Computed values

r2SCAN+rVV10 run on OH adsorption complex on Si₀.₅Ge₀.₅(100)-(2x1) at an chlorine coverage of one atom per dimer atom, intact molecule, surface coverage 0.82 nm^-2 (remark: not checked against measurements; one random arrangement of the alloy; a bond of the surface opens) finished: adsorption energy (negative if bound) = -3.08 eV
CCSD(T)//ωB97X-D3(BJ) run on gas-phase reaction SiHCl₃ + CH₃CH(CH₃)OH → SiHCl₂OCH(CH₃)₂ + HCl (remark: the same calculation in ωB97M-V missed its lab check on activation energies) finished: enthalpic barrier at 298 K from infinitely separated reactants along the singlet reaction path = 44.2 kJ mol⁻¹